Computed values

LiS (Fm-3m, cubic)
functional: WC
remark: doubtful: it includes the strain energy of another functional's geometry
enthalpy of formation: -0.6 eV atom⁻¹

WReS4 (P-6m2)
functional: r2SCAN+D3(BJ)
enthalpy of formation: -0.7 eV atom⁻¹

ordered HfGa0.75Al0.25 (Pmm2, orthorhombic)
functional: r2SCAN+SOC
enthalpy of formation: -0.6 eV atom⁻¹

Tl2O2ClBr (Pmm2)
functional: DFT-LDA
remark: doubtful: it includes the strain energy of another functional's geometry
enthalpy of formation: -0.9 eV atom⁻¹

In4Al2Sr3 (C2/m, monoclinic)
functional: BEEF-vdW
remark: doubtful: it includes the strain energy of another functional's geometry
enthalpy of formation: -0.3 eV atom⁻¹

TaVCS2 (P3m1, trigonal)
functional: rev-vdW-DF2
remark: doubtful: it includes the strain energy of another functional's geometry
enthalpy of formation: -1.0 eV atom⁻¹

Ge3Si2C3 (Fmm2)
functional: vdW-DF2
enthalpy of formation: 0.4 eV atom⁻¹

Au3Cu3Ni2 (P2/m, monoclinic)
functional: MACE-MPA-0 (machine-learned potential)
enthalpy of formation: 0.1 eV atom⁻¹

SiW2AlC2 (P6_3/mmc, hexagonal)
functional: DFT-LDA
remark: doubtful: it includes the strain energy of another functional's geometry
enthalpy of formation: 0.1 eV atom⁻¹

Sn3CuAg8 (P3m1, trigonal)
functional: SevenNet-0 (machine-learned potential)
enthalpy of formation: 0.1 eV atom⁻¹

Sc2GeSe (Fmmm, orthorhombic)
functional: DFT (PBEsol)
enthalpy of formation: -1.3 eV atom⁻¹

La2ZrO2 (I4/mmm)
functional: HSE06 hybrid DFT
enthalpy of formation: -1.8 eV atom⁻¹